Simulation summary

When the reaction SiH$_{2}$Cl$_{2}$* → SiHCl$_{2}$* + H* on Si-terminated NbSi$_{2}$(10$\bar{1}$2) precovered with 7.8 CH$_{3}$O per nm² (supercell area of 1.53 nm²) is calculated with harmonic transition-state theory on r2SCAN+rVV10//rev-vdW-DF2 (remark: the same calculation in rev-vdW-DF2 missed its lab check on clean surfaces' barriers; the surface itself rearranges; an adsorbed state may be short-lived; it may split as it lands; the saddle has no imaginary mode on a rigid slab; the layer rearranges into a higher form than its reference, and a lower one may exist), the log10 k$_{fwd}$ (s⁻¹) at 200 °C is -4.9, the log10 k$_{fwd}$ (s⁻¹) at 300 °C is -2.3 and the log10 k$_{fwd}$ (s⁻¹) at 400 °C is -0.4.

We ran PBEsol on r2SCAN+rVV10 geometries on an unsupported (201) nanosheet comprising 8 cationic layers of antipolar Pbca-Hf$_{0.5}$Zr$_{0.5}$O$_{2}$ (indexed with a = 10.0 Å, b = 5.2 Å, c = 5.1 Å, alternating Hf/Zr layers, coverage of 6 H$_{2}$O per 75 Å² surface cell on each side) (remark: not checked against measurements; some molecules are loosely bound and turn easily; sensitive to the arrangement of H) and found that its magnitude of the vacuum-level offset between the two faces is 0.21 eV.

When a surface Si atom (bonded to Cl and 2 Si, and to B of the adsorbate; 1.8 Å below the adsorbate-free surface's top heavy atom) beside reacted BH3 (inserted into a surface Si-Si bond) on Cl-covered Si(100)-p(2×1) with all dimers doubly occupied (one Cl per dimer Si) (surface coverage 0.85 nm⁻²) is calculated with r2SCAN on r2SCAN+rVV10 geometries (remark: other products may be lower), the Bader effective charge of silicon in the ground state is 1.38 e and the final-state Bader charge of Si, including the core-hole charge is 0.17 e.

When H$_{2}$O(a) → OH(a) + H(a) on Si-terminated t-WSi$_{2}$(112) predosed to a coverage of 14.5 O atoms/nm² (supercell area of 1.24 nm²) is calculated with r2SCAN+rVV10//rev-vdW-DF2 (remark: the same calculation in rev-vdW-DF2 missed its lab check on clean surfaces' barriers; the surface itself rearranges; the layer rearranges into a higher form than its reference, and a lower one may exist; the layer has a lower arrangement that the search missed; may include a further rebuilding of the surface; only an estimate, as no saddle converged), the activation energy (E$_{a}$) relative to the adsorbed reactant state is 1.23 eV.

We ran r2SCAN meta-GGA on an H atom (neighbours Ga at 1.59 Å (which has 4 O); nearest O at 2.52 and 2.62 Å) at an O vacancy holding one H (charge +1; as H on metal; the missing O was bonded to 1 In and 2 Ga; nearest metals Ga at 2.0 Å, In at 2.1 Å, Ga at 2.2 Å, Ga at 3.1 Å and In at 3.6 Å) in amorphous multicomponent oxide with In, Ga and Zn cations in a mole ratio of 1:4:1 (remark: such values missed their lab check, which had only other elements; a learned potential made the glass) and found that its ²H QCC (C_Q) is 0.071 MHz and its η$_{Q}$ is 0.08.

We ran r2SCAN ΔSCF on r2SCAN+rVV10 geometries on a C atom (in C6H6N; bonded to H and 2 C, and to Ru of the surface; C-C 1.43 to 1.44 Å, C-surface Ru 2.17 Å; one of 3 alike) of the adsorbed product of the step aniline → NHPh* + H* (aniline dissociates at a bond to H) on pristine ruthenium (0001) substrate (surface coverage 0.99 nm⁻²) (remark: not checked against measurements; the product may have lower forms) and found that its core-level C 1s binding-energy shift (relative to C bonded to H and 2 C in gaseous aniline, C-C 1.39 to 1.40 Å, after adding the adsorbate-free surface's work function) is -0.61 eV, its initial-state part of the C 1s shift (relative to C bonded to H and 2 C in gaseous aniline, C-C 1.39 to 1.40 Å, after adding the adsorbate-free surface's work function) is 2.01 eV and its final-state (screening) part of the C 1s shift (relative to C bonded to H and 2 C in gaseous aniline, C-C 1.39 to 1.40 Å, after adding the adsorbate-free surface's work function) is -2.62 eV.

When a surface Hf atom (bonded to 5 O, and to C of the adsorbate; 1.8 Å below the adsorbate-free surface's top heavy atom) beside intact adsorbed CH2 on hydroxylated monoclinic HfO2(-111), with 2.3 terminal OH and 2.3 bridging OH per nm² (coverage 0.76 per nm²) is calculated with r2SCAN ΔSCF on r2SCAN+rVV10 geometries (remark: its lab check passed, but had no case like this; at best metastable, as a reacted form is lower; a bond of the surface opens; less sure for a transition metal in a compound), the XPS chemical shift of Hf 4f7/2 from the substrate component is -0.27 eV, the initial-state contribution to the Hf 4f7/2 core-level shift relative to the substrate peak is -0.33 eV and the final-state relaxation term in BE(Hf 4f7/2) − BE(substrate Hf 4f7/2) is 0.06 eV.

When Be on Si's site next to Ga on Si's site in 4H-SiC (P63mc) (4H polytype, charge 0, spin 1/2, on the hexagonal site of Si and the hexagonal site of Si, about C1 symmetry, nucleus: Si with 4 C at 1.85 to 1.91 Å, 1.87 Å from the atom with the most spin) is calculated with DD-PBE0 on HSE06 geometries (remark: not fully relaxed; probably depends on the cell's size), the local spin population from Voronoi analysis is 0.004 electrons.

We ran HSE06 on r2SCAN geometries on an In atom (bonded to 6 O at 2.10 to 2.47 Å) in amorphous In-Zn oxide (In:Zn = 5:1) (defect-free, quenched sample 7) (remark: such values missed their lab check, which had only other elements; a learned potential made the glass) and found that its ¹¹⁵In NMR quadrupolar coupling parameter C_Q is 168 MHz.

When the S–vacancy complex (S$_{\mathrm{O}}$–V$_{\mathrm{Ga}}$) in beta-Ga$_{2}$O$_{3}$ (C2/m) (on an Ga site with 4 O neighbours (mean 1.84 Å) and an O site with 4 Ga neighbours (mean 2.01 Å), total moment 1 μB at q = +2 and 0 μB at q = +1, metastable geometry at q = +2 and +1) is calculated with DD-r2SCAN (remark: it has rearranged away from the named sites; one charge is never the lowest (negative U); the same atoms are lower as another defect; such values missed their lab check), the Franck–Condon shift d$_{FC}$ in charge state +2, from the geometry of charge state +1 is 1.29 eV, the S$_{HR}$ in charge state +2, from the geometry of charge state +1 is 35, the effective phonon energy ħΩ in charge state +2, along the +2/+1 configuration coordinate is 32 meV, the Franck–Condon shift d$_{FC}$ in charge state +1, from the geometry of charge state +2 is 1.44 eV, the S$_{HR}$ in charge state +1, from the geometry of charge state +2 is 36 and the effective phonon energy ħΩ in charge state +1, along the +2/+1 configuration coordinate is 36 meV.

When an In atom (bonded to 5 O; 2.72 Å from the defect) at interstitial H (charge -1; as a hydroxyl; nearest metals In at 2.6 Å, In at 2.7 Å, Ga at 2.7 Å, In at 2.8 Å and In at 3.0 Å) in amorphous multicomponent oxide with In, Ga and Zn cations in a mole ratio of 2:1:2 is calculated with HSE06 on r2SCAN geometries (remark: such values missed their lab check, which had only other elements; a learned potential made the glass; it may ionize in a larger cell; metals trap two of the electrons, and in HSE06 such forms are almost never as stable as charge +1; includes a lasting rearrangement of the glass), the ¹¹⁵In NMR quadrupolar coupling parameter C_Q is 284 MHz.

We ran HSE06 hybrid DFT on the As–Zr complex (As$_{\mathrm{Si}}$–Zr$_{\mathrm{Si}}$) in alpha-quartz SiO$_{2}$ (total magnetic moment 0 μB for q = +1 and 1 μB for q = 0) (remark: one charge is never the lowest (negative U); other motions may carry the capture; one vibration describes it poorly; such barriers missed their lab check, and real ones can be far lower) and found that its Marcus barrier for electron capture in charge state +1 is 0.04 eV.

When an O atom (bonded to 2 Ga and 1 Zn; 2.81 Å from the defect) at an O vacancy holding one H (charge -1; as H on metal; the missing O was bonded to 2 Ga and 1 Zn; nearest metals Ga at 1.7 Å, Zn at 2.0 Å, Ga at 2.5 Å, Zn at 3.0 Å and Ga at 3.1 Å) in a-GaZnO (Ga:Zn = 2:1) is calculated with r2SCAN meta-GGA (remark: not checked against measurements; a learned potential made the glass; metals trap two of the electrons; without the cell's charged background, about 0.2 eV higher per unit of positive charge; with the core hole its sign may differ), the ΔE$_{B}$(O 1s, initial state) with respect to the pristine-film O average is -0.09 eV and the initial-state ΔBE(O 1s) vs. the same atom without the defect is 0.01 eV.

We ran DFT (PBEsol) on CoAl (Pm$\bar{3}$m) (biaxial tension, ε$_{xx}$ = ε$_{yy}$, σ$_{zz}$ = 0, z ⊥ (111)) and found that its true stress averaged over the two in-plane directions at ε$_{biax}$ = 0.8% is 3.44 GPa, its true stress averaged over the two in-plane directions at ε$_{biax}$ = 2% is 8.21 GPa, its true stress averaged over the two in-plane directions at ε$_{biax}$ = 4% is 15.1 GPa, its true stress averaged over the two in-plane directions at ε$_{biax}$ = 6% is 20.7 GPa, its true stress averaged over the two in-plane directions at ε$_{biax}$ = 8% is 25.3 GPa and its true stress averaged over the two in-plane directions at ε$_{biax}$ = 10% is 28.8 GPa.

We ran r2SCAN on HSE06 geometries on the C–C complex (C$_{\mathrm{Al}}$–C$_{\mathrm{O}}$) in alpha-Al$_{2}$O$_{3}$ (charge 0, spin 1/2, about C1 symmetry, nucleus: O with 1 C at 1.37 Å and 3 Al at 2.00 to 2.16 Å, 2.36 Å from the atom with the most spin) and found that its ¹⁷O quadrupole coupling constant is -8.62 MHz and its local spin population from Voronoi analysis is 0.030 electrons.

We ran harmonic transition-state theory on RPBE//rev-vdW-DF2 on the decomposition of AlH(CH$_{3}$)$_{2}$* to AlH(CH$_{3}$)* + CH$_{3}$* on CH$_{3}$-covered Al/Ni-terminated NiAl(110) at 7.5 CH$_{3}$/nm² (supercell area of 0.94 nm²) (remark: the layer rearranges into a lower form than its reference; the barrier may be far too high, as the path may not begin at the reactant's lowest pose; counts from the reactant's rearranged layer; the top may be too high, as its layer is in a higher form than the reactant's) and found that its log10 k$_{b}$ (s⁻¹ per site, unit coverages) at 300 °C is 2.3.

We ran HSE06 on r2SCAN geometries on a Ga atom (neighbours O at 1.82, 1.86 and 1.87 Å; H at 1.55 Å; nearest metal Ga at 3.03 Å; 1.55 Å from the defect) at an O vacancy holding two H (charge 0; as two H on metals; the missing O was bonded to 2 In and 2 Ga; nearest metals Ga at 1.8 Å, In at 2.3 Å, Ga at 2.5 Å, In at 2.6 Å and Ga at 3.5 Å) in amorphous In-Ga oxide (In:Ga = 3:1) (remark: such values missed their lab check; a learned potential made the glass; the sign means little, as η is near 1) and found that its gallium-71 quadrupolar coupling C_Q is 20.5 MHz and its η$_{Q}$ is 0.91.

When a substitutional C impurity at the S site in stibnite Sb$_{2}$S$_{3}$ (Pnma) (4c site, 3 antimony neighbours, average distance 2.72 Å, chemical potentials fixed at the pure-element values) is calculated with rev-vdW-DF2 with HSE06 band edges (remark: not checked against measurements), the formation energy (E$_{F}$ = E$_{g}$/2) is 4.08 eV and the stable charge state q at midgap E$_{F}$ is -2 e.

When the etch step (*Ge)3GeH + NF2(g) → (*Ge)3Ge• + NHF2(g) (NF2• taking H) on H-terminated Ge(111) (one H per surface Ge atom) (cell area 1.25 nm²) is calculated with transition-state theory on HSE06-D3(BJ)//r2SCAN+rVV10 (remark: this method missed its lab check on barriers; semilocal DFT tends to lower or remove radicals' barriers), the base-10 logarithm of the reaction rate in s⁻¹ per unoccupied site, starting from the gaseous reactant at 1 Torr and 25 °C is -1.9, the base-10 logarithm of the reaction rate in s⁻¹ per unoccupied site, starting from the gaseous reactant at 1 Torr and 250 °C is 0.1 and the base-10 logarithm of the reaction rate in s⁻¹ per unoccupied site, starting from the gaseous reactant at 1 Torr and 600 °C is 1.3.

When H_i in a-In-Ga-Zn-O (In:Ga:Zn = 3:1:1) (independent structural model 2 with 168 atoms) is calculated with HISS + transition-state theory with r2SCAN prefactors (remark: a learned potential made the glass; the activation energy is too high, to judge by measurements), the log D$_{0}$ (base 10, D$_{0}$ in cm²/s) from the Arrhenius relation D = D$_{0}$ exp(-E$_{a}$/kT), q = +1, 100 to 400 °C is -1.1.

We ran DD-PBE0 on HSE06 geometries on Rh on Si's site in β-Si3N4 (P63/m) (charge -1, spin 1, about C1 symmetry, nucleus: Si with 4 N at 1.68 to 1.77 Å, 2.85 Å from the atom with the most spin) and found that its local spin population from Voronoi analysis is 0.005 electrons.

We ran DFT (PBEsol) on a single adatom of Co on Ta(110) with one quarter of its top-layer sites taken by Ga (remark: the same calculation in r2SCAN+rVV10 missed its lab check on metal adatoms; the added element's arrangement is assumed) and found that its E$_{ad}$, free-atom reference (negative for exothermic adsorption) is -5.460 eV.

When an O vacancy holding one H (charge +1) in a-InZnO (In:Zn = 1:1) is calculated with r2SCAN meta-GGA (remark: not checked against measurements; a learned potential made the glass; with the core hole its sign may differ; some sites aren't minima in HSE06; some sites include a lasting rearrangement of the glass), the initial-state O 1s ΔBE scatter (1σ) among 21 sites, each averaged over O within 4 Å of the defect, relative to the same atoms without the defect is 0.07 eV.

We ran a mean-field microkinetic model on optB88-vdW//rev-vdW-DF2 (worse than guessing on published processes) on thermal ALD of Ir on Ir(100) from IrF6, then H2O (doses: 10 Pa for 2 s then 100 Pa for 10 s, with 5 s purges) (remark: this model missed its lab check; etching; that may be false, as this functional puts deposition too far uphill) and found that its net growth per cycle of iridium at a deposition temperature of 400 °C is -1.6 atoms/nm².